HSE06 run on AlIn3Te4 in Pm-3m finished: formation enthalpy = -0.30 eV atom⁻¹
OFR2 run on BaCuSn in P-6m2 finished: formation enthalpy = -0.43 eV atom⁻¹
r²SCAN run on TiTaAlN in P-6m2 finished: formation enthalpy = -1.04 eV atom⁻¹
OFR2 run on ZrCu2Sn2 in I4/mmm, no. 139 finished: formation enthalpy = -0.05 eV atom⁻¹
r²SCAN+rVV10+SOC run on BAl4Sb5 in Cm, no. 8 finished: formation enthalpy = -0.04 eV atom⁻¹
PBEsol run on Ni5InTe in P4/mmm, no. 123 finished: formation enthalpy = -0.06 eV atom⁻¹
RPA@r²SCAN run on Sn2InN in R-3m, no. 166 finished: formation enthalpy = 0.30 eV atom⁻¹
HSE06 run on V2Ta in P-3m1, no. 164 (remark: doubtful: it includes the strain energy of another functional's geometry) finished: formation enthalpy = 0.08 eV atom⁻¹
r²SCAN run on TaTi5Rh2 in P-4m2, no. 115 finished: formation enthalpy = -0.43 eV atom⁻¹
WC run on Rb2TaNbS6 in Imm2, no. 44 (remark: doubtful: it includes the strain energy of another functional's geometry) finished: formation enthalpy = -1.03 eV atom⁻¹
r²SCAN run on In4AlBi3Sb2 in C2 finished: formation enthalpy = -0.14 eV atom⁻¹
r²SCAN run on Rb2ThAu2Se4 in C2/m, no. 12 finished: formation enthalpy = -1.22 eV atom⁻¹
HSE06 run on NaPt2S3 in R-3m, no. 166 finished: formation enthalpy = -0.77 eV atom⁻¹
PET-OMat-S+D3(BJ) (machine-learned potential) run on SbSeI in P6_3mc, no. 186 finished: formation enthalpy = -0.45 eV atom⁻¹ [experimental value: SbSeI (Pnma): formation enthalpy = -0.322 eV/atom (vapour pressure measurement)]
PBEsol run on RbKAlF5 in Pmmm, no. 47 finished: formation enthalpy = -3.26 eV atom⁻¹
PET-OMat-S (machine-learned potential) run on Co7Ga in Fm-3m, no. 225 finished: formation enthalpy = 0.00 eV atom⁻¹
SevenNet-l3i5 (machine-learned potential) run on Pt2Ag3 in Immm finished: formation enthalpy = 0.04 eV atom⁻¹
PET-OMat-S (machine-learned potential) run on Ag2SnSe2Te in Cmc2_1, no. 36 finished: formation enthalpy = -0.21 eV atom⁻¹
PBEsol run on SrAu4P2 in R-3m finished: formation enthalpy = -0.30 eV atom⁻¹
r²SCAN run on NaK2TlBr4 in Cmmm, no. 65 finished: formation enthalpy = -1.76 eV atom⁻¹
WC run on BaFe2Si2N in I4/mmm, no. 139 finished: formation enthalpy = -0.54 eV atom⁻¹
PBEsol run on Ti4N3O in Cmmm finished: formation enthalpy = -2.12 eV atom⁻¹
PET-OMat-S (machine-learned potential) run on BaPdAs in P-6m2, no. 187 finished: formation enthalpy = -0.92 eV atom⁻¹
RPA@r²SCAN run on IrPt2Ni in Pmmm (remark: doubtful: it includes the strain energy of another functional's geometry) finished: formation enthalpy = 0.00 eV atom⁻¹
r²SCAN+SOC run on RbCd4P2Bi in R-3m, no. 166 (remark: doubtful: it includes the strain energy of another functional's geometry) finished: formation enthalpy = -0.23 eV atom⁻¹
SCAN+rVV10 run on In3Al2NSb4 in R3m, no. 160 (remark: doubtful: it includes the strain energy of another functional's geometry) finished: formation enthalpy = -0.03 eV atom⁻¹
r²SCAN+SOC run on GaSnSb in P-3m1 finished: formation enthalpy = -0.09 eV atom⁻¹
SevenNet-0 (machine-learned potential) run on SrIr2As2 in I4/mmm, no. 139 finished: formation enthalpy = -0.64 eV atom⁻¹
PET-OMat-S (machine-learned potential) run on half-Heusler MgCuSb finished: formation enthalpy = -0.26 eV atom⁻¹
r²SCAN+D4 run on NaSi in P3m1 finished: formation enthalpy = 0.02 eV atom⁻¹
PBEsol run on BaCaW2O8 in I-4 finished: formation enthalpy = -2.67 eV atom⁻¹
r²SCAN+rVV10 run on Pb2Sn2SeTe3 in R-3m, no. 166 finished: formation enthalpy = -0.42 eV atom⁻¹